DFT results

Q: What does PBEsol give for SrYZn in P4/nmm?
A: The density is 4.329 g/cm³, the mean distance to the nearest neighbour is 3.045 Å, the lattice constant a is 4.908 Å, the lattice constant c is 7.705 Å and the mean distance from the Zn site to its 5 nearest neighbours is 3.010 Å.

Q: What does rVV10 give for PtBr2ClI in C2/m?
A: The density is 6.225 g/cm³, the mean distance to the nearest neighbour is 2.549 Å, the lattice constant a is 11.15 Å, the lattice constant b is 7.735 Å, the lattice constant c is 8.463 Å and the β of the conventional cell is 130.9 °.

Q: What does r²SCAN give for Nb4Pt in I4/m?
A: The density is 10.82 g/cm³, the mean distance to the nearest neighbour is 2.800 Å, the lattice constant a is 7.158 Å, the lattice constant c is 3.395 Å and the mean distance from Nb to its 14 nearest neighbours is 3.016 Å.

Q: What does r²SCAN give for ordered MgTe0.5Se0.5 in Pmc21?
A: The density is 3.560 g/cm³, the mean distance to the nearest neighbour is 2.632 Å, the mean distance from Te to its 4 nearest neighbours is 2.782 Å and the mean distance from Se to its 4 nearest neighbours is 2.592 Å.

Task: estimate the r²SCAN result for MgAl2Se2S2 in P2.
Answer: density 3.026 g/cm³, mean distance to the nearest neighbour 2.337 Å, lattice constant a 5.336 Å, lattice constant b 5.293 Å, lattice constant c 5.838 Å and β of the conventional cell 91.52 °

Task: estimate the HSE06 result for Ca3Hf2O7 in I4/mmm.
Answer: density 5.858 g/cm³, mean distance to the nearest neighbour 2.133 Å, lattice constant a 4.078 Å, lattice constant c 20.09 Å and mean distance from the Ca site to its first shell of neighbours 2.785 Å

Q: What does r²SCAN+D3(BJ) give for MoWNb2S4Se4 in Pmm2?
A: The density is 6.309 g/cm³, the mean distance to the nearest neighbour is 2.495 Å, the lattice constant a is 3.318 Å, the lattice constant b is 12.56 Å, the lattice constant c is 5.747 Å and the mean distance from Mo to its 6 nearest neighbours is 2.530 Å.

Task: estimate the r²SCAN result for KNaAu2Te2 in P-3m1.
Answer: density 6.835 g/cm³, mean distance to the nearest neighbour 2.970 Å, lattice constant a 4.683 Å, lattice constant c 9.096 Å and mean distance from the Au site to its 3 nearest neighbours 2.707 Å

Q: What does r²SCAN give for Pt2AuZn in Pmm2?
A: The density is 17.56 g/cm³, the mean distance to the nearest neighbour is 2.721 Å, the lattice constant a is 2.795 Å, the lattice constant b is 3.830 Å, the lattice constant c is 5.765 Å and the mean distance from the Au site to its 12 nearest neighbours is 2.820 Å.

Task: estimate the PBEsol result for BaZnAsH in P4/nmm.
Answer: density 5.686 g/cm³, mean distance to the nearest neighbour 2.586 Å, lattice constant a 4.200 Å, lattice constant c 9.225 Å and mean distance from the Zn site to its 4 nearest neighbours 2.572 Å

Task: estimate the r²SCAN result for RuTiCN in Amm2.
Answer: density 7.354 g/cm³, mean distance to the nearest neighbour 2.074 Å, lattice constant a 2.865 Å, lattice constant b 5.521 Å, lattice constant c 9.989 Å and mean distance from the Ti site to its 6 nearest neighbours 2.175 Å

Q: What does r²SCAN give for Pt4CuAl3 in P4/mmm?
A: The density is 13.59 g/cm³, the mean distance to the nearest neighbour is 2.611 Å, the lattice constant a is 3.167 Å, the lattice constant c is 11.27 Å and the mean distance from the Pt site to its 8 nearest neighbours is 2.647 Å.